Simulation summary

We ran r2SCAN on HSE06 geometries on Tc at the Zr position in monoclinic ZrO2 (P21/c) (charge -1, spin 1, about C1 symmetry, nucleus: Zr with 7 O at 2.05 to 2.27 Å, 3.18 Å from the atom with the most spin) (remark: hardly checked against measurements for such a metal; the isotropic part lacks core polarization; in a test radical the isotropic part was over 25% off the all-electron value) and found that its axial hyperfine parameter b of ⁹¹Zr (defined by A∥ = a + 2b) is -0.42 MHz.
When the C–C complex (C_O–C_O) in ordered Hf0.5Zr0.5O2 (Pc) (polar orthorhombic phase, Hf and Zr in alternate (001) planes, charge -1, spin 1/2, on the O site with 2 Hf and 2 Zr at a mean 2.19 Å and the O site with 2 Hf and 2 Zr at a mean 2.19 Å, about C1 symmetry, nucleus: Zr with 6 O at 2.04 to 2.76 Å and 2 C at 2.17 to 2.21 Å, 2.21 Å from the atom with the most spin) is calculated with PBEsol on HSE06 geometries (remark: hardly checked against measurements for such a metal; this charge is never the stable one; the isotropic part lacks core polarization), the axial hyperfine parameter b of ⁹¹Zr (defined by A∥ = a + 2b) is 1.04 MHz.